Q: What does r²SCAN+D3(BJ) give for S1 Te5 Ti2 (Pm)?
A: The mean density of states in a window of roughly ±0.4 eV centred on EF is 0.277 states/eV per atom, the maximum zone-centre phonon frequency ω_max of the modelled cell is 354.5 cm-1 and the mixing enthalpy with respect to P21/m TiS3 and P21/m TiTe3 is 23.36 meV/atom.

Task: estimate the LDA result for Nb1 Pt3 Ru6 Ta2 (C2/m) (at 6 GPa).
Answer: mean density of states in a window of roughly ±0.4 eV centred on EF 0.727 states/eV per atom

Q: What does r²SCAN give for S5 Se1 Te1 Zn7 (R3m)?
A: The mean density of states in a window of roughly ±0.4 eV centred on EF is 0.119 states/eV per atom.

Q: What does r²SCAN give for Ga2 O3 Sc1 Zr6 (C2/m)?
A: The mean density of states in a window of roughly ±0.4 eV centred on EF is 0.638 states/eV per atom.

Q: What does GGA-PBEsol give for GaP2 (Pa-3) (remark: doubtful)?
A: The mean density of states in a window of roughly ±0.4 eV centred on EF is 0.433 states/eV per atom.

Q: What does optPBE-vdW give for In1 Sc1 (P4/mmm)?
A: The mean density of states in a window of roughly ±0.4 eV centred on EF is 0.891 states/eV per atom.

Task: estimate the HISS+SOC result for P3 Y2 Zr1 (Fmmm).
Answer: mean density of states in a window of roughly ±0.4 eV centred on EF 0.216 states/eV per atom

Q: What does rSCAN give for Fe2 Hf1 Pd9 (P-3m1) (remark: not the ground state)?
A: The mean density of states in a window of roughly ±0.4 eV centred on EF is 0.667 states/eV per atom, the spin polarization near the Fermi level is -33.53 % and the largest on-site spin moment is 3.573 μ_B.